First-principles data

Compound	Symmetry	Functional	Remark	Result
trigonal AlGaNP	P3m1	vdW-DF3-opt2	-	atomic volume 15.7 Å^3/atom
orthorhombic GePbSi6	Amm2	HSE	doubtful: the gap is so narrow that the bands may be crossed or inverted	calculated direct band gap 0.507 eV